First-principles data

crystal  space group  method  bulk modulus B [GPa]
Au2AlTe3  Cc, no. 9  r²SCAN+rVV10  60
CuHg2AlSe4  I-4  r²SCAN+rVV10  63
Mn2IrSi  I-4m2, no. 119  r²SCAN  165
Ca2ZrIr4Ge3  P-4m2, no. 115  r²SCAN  142